Boltzmann equation in r2SCAN run on Gd6IrO12 (R-3) finished: proportion of κ_L due to wave-like phonon tunnelling at 300 K (Boltzmann equation, r2SCAN) = 8.44 %, mean relative phonon linewidth at 300 K (BTE, r2SCAN) = 2.14 %
r²SCAN run on ScZrOs2 (Fm-3m), (311) surface finished: E_vac − E_F = 3.44 eV
r²SCAN run on RbIn3O5(101) (Pnma) finished: ionization energy = 4.71 eV
r²SCAN run on Sc4ZrN5(105) (Immm) finished: surface formation energy = 1.43 J m-2
r²SCAN run on Cu3AsSe2S2 (Pmn21), (010) surface finished: surface formation energy = 0.21 J m-2
HSEsol run on Zn4TeSe3 (R3m) (remark: without LO-TO splitting) finished: highest optical phonon frequency at Γ = 242 cm-1
HSE06 run on HP3-SiS2 finished: calculated E_g = 4.28 eV
r²SCAN run on Y2HgTe (Cmcm) finished: E_f = -1.08 eV/atom
r²SCAN run on YZr2N3 (I4/mmm) finished: unscreened plasma frequency ω_p from the r²SCAN functional = 6.29 eV, line resistivity at 8 nm linewidth and 300 K (square cross-section, r2SCAN) = 32.3 uOhm cm, Ziman resistivity ρ_e-ph at T = 77 K = 2.18 uOhm cm, electron transport lifetime τ_tr at 300 K (Drude model, r2SCAN) = 5.5 fs, r2SCAN relative temperature coefficient of the electron-phonon resistivity, d(ln ρ)/dT, at 300 K = 0.421 % per K, resistivity ratio of the least conductive to the most conductive direction at the r2SCAN level = 1.26
r2SCAN+rVV10 run on Cs2HgAsBr6 (Fm-3m) finished: calculated E_g = 0.00 eV
r2SCAN+D4 run on SiSe (R3m) finished: E_f = 0.09 eV/atom
r²SCAN run on B2AsP (I-42d) finished: E_f = -0.29 eV/atom